Compound	Symmetry	measured	Functional	Remark	E_form [eV atom⁻¹]
TaNb₂MoAs₈	Pm	-	revTPSS	doubtful: it includes the strain energy of another functional's geometry	-0.5
SnGe3STeSe2	Pm	-	PBEsol	-	-0.3
TaMo₄Se₁₀	P1	-	r2SCAN+D3(BJ)	-	-0.8
Ba₂IrO₆	Fm3̄m	-	r2SCAN	-	-1.7
Sn₃Ge₃S₄Te₂	Cm	-	PBEsol	-	-0.3
LiYPo₂	R3̄m	-	r2SCAN+SOC	doubtful: it includes the strain energy of another functional's geometry	-1.1
BaScCuTe₃	P2₁/m	-	AM05	doubtful: it includes the strain energy of another functional's geometry	-1.2
Pd4Ag2Hg	Immm	-	SevenNet-l3i5 (machine-learned potential)	-	-0.1
Sr₂Au₂Bi	Cmmm	-	r2SCAN+SOC	-	-0.9
Sr₄Ni₄SbAs₃N₂	P1	-	MACE-MPA-0 (machine-learned potential)	-	-0.6
Tc₂P₃	C2/m	-	MACE-MPA-0 (machine-learned potential)	-	-0.6
Hf₅Zr₃In₂Bi₂	Imm2	-	SevenNet-0 (machine-learned potential)	doubtful: it relaxed to a cell whose proportions differ from the given one's by over 8%	-0.2
monoclinic ZnP₂	-	ZnP2 (phase not stated): formation enthalpy -24.3 kcal/mol, or -0.351 eV/atom (298 K)	r2SCAN+D3(BJ)-ATM+SOC	-	-0.3
LuLi₅	C2/m	-	AM05	doubtful: it includes the strain energy of another functional's geometry	0.1
Sc₂S₃	Fddd	formation enthalpy -1171.5 kJ/mol (298 K)	r2SCAN+rVV10	-	-2.3
K₄ZnAs₂	R3̄m	-	PBEsol	-	-0.4